Within r2SCAN ΔSCF, the Zr_Si–K_i pair in α-quartz silicon(IV) oxide (P3221, #154) (charge +1, atom: K with 8 O at 2.43 to 2.96 Å and 5 Si at 2.99 to 3.13 Å, part of the defect) (remark: such values missed their lab check, which had only other elements) is found to have a core-level K 2p binding-energy shift (relative to interstitial K at charge +1) of -0.11 eV, an initial-state part of the K 2p shift (relative to interstitial K at charge +1) of -0.07 eV and a final-state (screening) part of the K 2p shift (relative to interstitial K at charge +1) of -0.04 eV.